CsCdAs (space group P4/nmm) was studied in PBEsol, where its E_form equals -0.4 eV per atom.
ordered Cd0.5Zn0.125Hg0.375Se0.5Te0.5 (space group Cm) was studied in MACE-MPA-0+D3(BJ) (machine-learned potential), where its E_form equals -0.3 eV per atom.
Cu3PdAuPt (space group I4/mmm) was studied in LDA (remark: doubtful: it includes the strain energy of another functional's geometry), where its E_form equals -0.1 eV per atom.
Within r2SCAN+D3(BJ)-ATM+SOC, AuYSi (space group P6_3mc) (remark: doubtful) is found to have an E_form of -1.0 eV per atom.
Mo2Ge3 (space group C2/m) was studied in MACE-MPA-0 (machine-learned potential), where its E_form equals 0.0 eV per atom.
CuPtNb (space group P-6m2) was studied in r2SCAN, where its E_form equals -0.4 eV per atom.
Zn3Zr2Hf (space group P4/mmm) was studied in PBEsol, where its E_form equals -0.3 eV per atom.
Cu3Ni (space group P4/mmm) was studied in r2SCAN, where its E_form equals 0.0 eV per atom.
As measured, PbO (phase not stated) has a formation enthalpy of -1.12 eV/atom (298 K). Within rVV10, lead(II) oxide (space group P6_3mc) is found to have an E_form of -1.2 eV per atom.
Within SCAN+rVV10, ordered W0.5Mo0.5Se0.125S0.125Te1.75 (space group P1) (remark: doubtful: it includes the strain energy of another functional's geometry) is found to have an E_form of -0.2 eV per atom.
MgYSc (space group P4/nmm) was studied in SevenNet-l3i5 (machine-learned potential), where its E_form equals 0.0 eV per atom.
Within HSE06, ordered Cs0.5K0.375Rb0.125CdSb0.5As0.5 (space group P1) is found to have an E_form of -0.5 eV per atom.
tetratantalum hafnium pentacarbide (space group I4/mmm) was studied in PET-OMat-S (machine-learned potential), where its E_form equals -0.7 eV per atom.
CuCo2VZr2 (space group C2/m) was studied in optB88-vdW, where its E_form equals -0.2 eV per atom.
Within HSE06, Ga3P2As (space group C2/m) (remark: doubtful: it includes the strain energy of another functional's geometry) is found to have an E_form of -0.3 eV per atom.
SnMnSe4 (space group C2/m) was studied in HSE06 (remark: doubtful: it includes the strain energy of another functional's geometry), where its E_form equals -0.4 eV per atom.
SnCdSb2 (space group I-42d) was studied in HSE06, where its E_form equals -0.1 eV per atom.
Within PBEsol, InAuMgCa (space group C2/m) is found to have an E_form of -0.6 eV per atom.
Zn2GeSiAs4 (space group P1) was studied in PET-OMat-S (machine-learned potential), where its E_form equals -0.1 eV per atom.
Within PBEsol, CdRb2CsF5 (space group Immm) is found to have an E_form of -2.6 eV per atom.
ordered CuIn0.5Al0.5SSe (space group C2) was studied in r2SCAN+SOC (remark: doubtful: it includes the strain energy of another functional's geometry), where its E_form equals -0.7 eV per atom.
Within PET-OMat-S (machine-learned potential), ordered Ru2Ta1.5Nb0.5C3 (space group P1) is found to have an E_form of -0.1 eV per atom.
A sheet of In2Po5 (space group C2/m) (1 layer) was studied in r2SCAN+D4, where its E_form equals -0.1 eV per atom.
InAl2YN4 (space group P2/m) was studied in r2SCAN, where its E_form equals -1.1 eV per atom.